Computed values

* methylated amorphous SiO2 (a model of SiOCH), with 2.8 Si-CH3 and 1.4 OH per nm², reaction OH* + HCOOH → O2CH* + H2O, 1.45 nm² cell, gas at 10 Pa: transition-state theory on HSE06-D3(BJ)//r²SCAN+rVV10 (remark: not checked against measurements; one patch of a glass that a learned potential made; the slab may have a lower form) Arrhenius activation energy for desorption of the gaseous product at 250 °C 0.23 eV, lg(k_des/s⁻¹) for gaseous product desorption, T = 250 °C 12.7
* a-Al2O3 (7.2 OH/nm²), reaction Mo(cht)(CO)3 → Mo(cht)(CO)2* + CO (Mo(cht)(CO)3 = tricarbonyl(cycloheptatriene)molybdenum) at a full inhibitor layer of (dimethylamino)trimethylsilane (bound by SiMe3(NMe2) + H* → SiC3H9* + C2H7N; 2.7 per nm²), less one molecule per cell,, 1.11 nm² slab cell, gas phase at 10 Pa: transition-state theory on optB88-vdW//r²SCAN+rVV10 (remark: not checked against measurements; one patch of a glass that a learned potential made; the slab has a lower form; with estimated vibrations) Arrhenius activation energy for desorption of the gaseous product at 250 °C 0.30 eV, lg(k_des/s⁻¹) for gaseous product desorption, T = 250 °C 11.5
* amorphous Si3N4 with 4.3×10¹⁴ cm⁻² NH2 and 4.3×10¹⁴ cm⁻² NH, reaction N-H* + SiMe3(NEt2) → N-SiMe3* + HNEt2 (SiMe3(NEt2) = (diethylamino)trimethylsilane), 1.16 nm² slab cell, gas phase at 10 Pa: transition-state theory on rev-vdW-DF2//r²SCAN+rVV10 (remark: not checked against measurements; its edge-sharing tetrahedra may be unusually reactive; one patch of a glass that a learned potential made; the slab has a lower form) Arrhenius activation energy for desorption of the gaseous product at 250 °C 0.44 eV, lg(k_des/s⁻¹) for gaseous product desorption, T = 250 °C 12.8
* a-HfO2 (6.7 OH/nm²), reaction [C5H7O2]* + Ru(tmm)(CO)3 → [C5H7O2]Ru(tmm)(CO)2* + CO (Ru(tmm)(CO)3 = tricarbonyl(trimethylenemethane)ruthenium) at a full inhibitor layer of acetylacetone (enol) (bound by Hacac + OH* → C5H7O2* + H2O; 3.3 per nm²), less one molecule per cell,, 1.19 nm² slab cell, gas phase at 10 Pa: transition-state theory on r²SCAN+rVV10 (remark: not checked against measurements; one patch of a glass that a learned potential made; with estimated vibrations) Arrhenius activation energy for desorption of the gaseous product at 250 °C 0.12 eV, log₁₀ of the Arrhenius prefactor for desorption of the gaseous reaction product, in s⁻¹, at 250 °C 13.9, lg(k_des/s⁻¹) for gaseous product desorption, T = 250 °C 12.8